Simulation summary

SbAsFeGaO6 (R3), 1 + 1 superlattice
functional: r²SCAN
remark: not the ground state
magnetic moment: 0.50 μB per atom

orthorhombic CCr₂N₃Ti₂ (Cmm2), SL with (m, n) = (2, 2)
functional: revTPSS
magnetic moment: 0.52 μB per atom

tetragonal Al₂GeMn₂Si (P4mm), SL with (m, n) = (1, 1)
functional: GGA-PBEsol
magnetic moment: 0.56 μB per atom

rhombohedral O₆RuSn₂Zr (R3m)
functional: GGA-PBE
magnetic moment: 0.20 μB per atom

tetragonal CoHfNi (P-4m2), SL with (m, n) = (2, 2)
functional: GGA-PBEsol
magnetic moment: 0.14 μB per atom

KLaRu2O6 (P4/mmm)
functional: GGA-PBE
remark: doubtful
magnetic moment: 0.08 μB per atom

CoO₂, isolated sheet, two stacked monolayers, same orientation, oxygen above deeper-lying oxygen
functional: r²SCAN+rVV10
magnetic moment: 0.33 μB per atom

IrPt2Cu3 (P3m1)
functional: AM05
magnetic moment: 0.08 μB per atom

MgFeS2O8 (C2/m), 1 + 1 superlattice
functional: PBEsol+U
magnetic moment: 0.33 μB per atom

rhombohedral Bi₂FeO₆Sc (R3), SL with (m, n) = (1, 1)
functional: r²SCAN
magnetic moment: 0.50 μB per atom

monoclinic MnSSe (P2/m)
functional: rev-vdW-DF2
magnetic moment: 0.90 μB per atom

tetragonal CuNi (P4/nmm), SL with (m, n) = (2, 2)
functional: GGA-PBE
magnetic moment: 0.18 μB per atom

orthorhombic FeNiPdPt (Pmmm)
functional: revPBE
magnetic moment: 1.16 μB per atom

tetragonal Co₃FeNi₃Ru (P-4m2), SL with (m, n) = (1, 1)
functional: r²SCAN+rVV10
magnetic moment: 1.52 μB per atom

ClCrP, isolated sheet, 2L, θ = 180°, P atop P
functional: HSE
magnetic moment: 0.67 μB per atom

trigonal AlCoCu (P3m1)
functional: SCAN
magnetic moment: 0.52 μB per atom